We ran DFT (r2SCAN) on ErPt2Si2 in P4/nmm and found that its ρλ product along the least favorable axis is 19.2 ×10⁻¹⁶ Ω m². We ran DFT (r2SCAN) on Pd5In2Ga in Pbam and found that its ρλ product along the least favorable axis is 20.0 ×10⁻¹⁶ Ω m². When Hf2Co17 in R-3m is calculated with DFT (r2SCAN), the ρλ product along the least favorable axis is 17.0 ×10⁻¹⁶ Ω m² and the current spin polarisation P is 69 %. We ran DFT (r2SCAN) on Sn4RuLi in #140 and found that its ρλ product along the least favorable axis is 29.3 ×10⁻¹⁶ Ω m². We ran DFT (r2SCAN) on Ti3FeRh2Al3 in P-62m and found that its ρλ product along the least favorable axis is 39.7 ×10⁻¹⁶ Ω m². We ran DFT (r2SCAN) on Ca2NiRh2 in Immm and found that its ρλ product along the least favorable axis is 110 ×10⁻¹⁶ Ω m². We ran DFT (r2SCAN) on RuNi4Fe in #2 and found that its ρλ product along the least favorable axis is 16.3 ×10⁻¹⁶ Ω m² and its current spin polarisation P is 40 %. We ran DFT (r2SCAN) on Ga5InLa6 in #71 and found that its ρλ product along the least favorable axis is 28.7 ×10⁻¹⁶ Ω m². We ran DFT (r2SCAN) on PdIr5 in #65 and found that its ρλ product along the least favorable axis is 7.09 ×10⁻¹⁶ Ω m². We ran DFT (r2SCAN) on AuZnAl in Fddd and found that its ρλ product along the least favorable axis is 13.0 ×10⁻¹⁶ Ω m². When AlRh2Si in #63 is calculated with DFT (r2SCAN), the ρλ product along the least favorable axis is 25.3 ×10⁻¹⁶ Ω m². We ran DFT (r2SCAN) on Ta2Se3 in #12 and found that its ρλ product along the least favorable axis is 84.8 ×10⁻¹⁶ Ω m² and its current spin polarisation P is 3 %. We ran DFT (r2SCAN) on Au4Mg2Ca3 in #12 and found that its ρλ product along the least favorable axis is 22.4 ×10⁻¹⁶ Ω m². When Pd2Ir3Y2B4 in #69 is calculated with DFT (r2SCAN), the ρλ product along the least favorable axis is 25.0 ×10⁻¹⁶ Ω m². We ran DFT (r2SCAN) on Zn2AgPdSc4 in #166 and found that its ρλ product along the least favorable axis is 11.7 ×10⁻¹⁶ Ω m². When Ge12Si17P3 in P1 is calculated with DFT (r2SCAN), the ρλ product along the least favorable axis is 79.6 ×10⁻¹⁶ Ω m². When Sr2Zn3Ga5 in P-4m2 is calculated with DFT (r2SCAN), the ρλ product along the least favorable axis is 28.2 ×10⁻¹⁶ Ω m². We ran r2SCAN+rVV10 on V2TaTe6 in #12 and found that its ρλ product along the least favorable axis is 177 ×10⁻¹⁶ Ω m². We ran DFT (r2SCAN) on TaRu2Ge in #139 and found that its ρλ product along the least favorable axis is 39.8 ×10⁻¹⁶ Ω m² and its current spin polarisation P is 63 %. When Ga5Cu3Y2 in #72 is calculated with DFT (r2SCAN), the ρλ product along the least favorable axis is 15.3 ×10⁻¹⁶ Ω m². We ran DFT (r2SCAN) on InMg in #8 and found that its ρλ product along the least favorable axis is 13.7 ×10⁻¹⁶ Ω m². When Hf2Pt9In in P4/mmm is calculated with DFT (r2SCAN), the ρλ product along the least favorable axis is 33.8 ×10⁻¹⁶ Ω m². When PtVTa2N in #123 is calculated with DFT (r2SCAN), the ρλ product along the least favorable axis is 19.8 ×10⁻¹⁶ Ω m². When Pd5Au6 in Cmmm is calculated with DFT (r2SCAN), the ρλ product along the least favorable axis is 13.7 ×10⁻¹⁶ Ω m².